Computed values

| formula | space group | case | method | net magnetic moment [μB/atom] |
|---|---|---|---|---|
| Fr2MnI2Cl4 | I4/mmm, No. 139 | - | TASK | 0.3 |
| Gd4P3Sb | Cmmm, No. 65 | - | r2SCAN | 3.5 |
| Sr2ZnCuO4 | Amm2, No. 38 | - | PBEsol+SOC | 0.1 |
| CuAu-I-type MnPd | - | under uniaxial strain of +1% in the [001] direction | LDA | 0.0 |
| MnGa4 | Im-3m, No. 229 | +1% (001) biaxial strain | r2SCAN+rVV10 | 0.0 |
| NiGa2Se4 | P-42m, No. 111 | - | AM05 | 0.2 |
| Mn2ZnGaGe2 | Cmcm | - | vdW-DF-cx | 0.7 |
| Co4Ti3Al | Im-3m, No. 229 | - | r2SCAN+rVV10 | 0.4 |
| Mg2TiAl | F222 | - | PBEsol+SOC | 0.2 |
| Hf2ZrTa3Mn6 | Cmmm, No. 65 | - | PBEsol+SOC | 0.1 |
| CuF3 | C2/m | -2.4% biaxial strain in the (001) plane | mTASK | 0.5 |
| MnCoPtNi | Pmmm, No. 47 | - | WC | 1.4 |